DFT results

Formula	Symmetry	System	Functional	Remark	²⁹Si isotropic hyperfine coupling constant [MHz]	A_dip(²⁹Si) (A∥ = A_iso + 2A_dip) [MHz]
4H-silicon carbide	-	vanadium at the Si position adjacent to a C vacancy defect, 4H polytype, charge 0, spin 1/2, on the hexagonal site of C and the hexagonal site of Si, about Cs symmetry, nucleus: Si with 4 C at 1.87 to 1.89 Å, 5.17 Å from the atom with the most spin, mean of 2 alike	r2SCAN on HSE06 geometries	the isotropic part lacks core polarization	14.1	1.09
silicon-I	-	Se_Si-Te_Si pair, charge +1, spin 1/2, about C3v symmetry, nucleus: Si with 3 Si at 2.33 to 2.35 Å and 1 Te at 2.57 Å, 4.83 Å from the atom with the most spin, mean of 3 alike	PBEsol on HSE06 geometries	probably depends on the cell's size; sensitive to the k-mesh; the isotropic part lacks core polarization	-2.32	-1.43
β-silicon nitride	P6₃/m, #176	Hg_Si center, charge -1, spin 1/2, about Cs symmetry, nucleus: Si with 4 N at 1.68 to 1.74 Å, 1.68 Å from the atom with the most spin	HSE06 hybrid DFT	the isotropic part lacks core polarization	18.2	-1.69
Si2N2O	Cmc21	Mn on Si's site, charge -1, spin 2, about C1 symmetry, nucleus: Si with 1 O at 1.64 Å and 3 N at 1.68 to 1.74 Å, 3.16 Å from the atom with the most spin	r2SCAN on HSE06 geometries	the isotropic part lacks core polarization	-4.99	-0.59